Calculated properties

- SrRhGe$_{3}$ (I4mm), at 7.5 GPa: SevenNet-0 (machine-learned potential) V/N 19.1 Å³/atom
- Na$_{3}$VS$_{2}$Se$_{2}$ (Fmm2): r²SCAN+rVV10 V/N 22.8 Å³/atom
- Ge$_{2}$Si$_{3}$C$_{3}$ (P3m1), +3% shear strain between [11-20] and [1-100]: r²SCAN+SOC calculated band gap E$_{g}$ 0.00 eV
- BaCuZn3 (I4mm): PET-OMAD-S (machine-learned potential) (remark: doubtful: it relaxed to a cell whose proportions differ from the given one's by over 8%) V/N 20.4 Å³/atom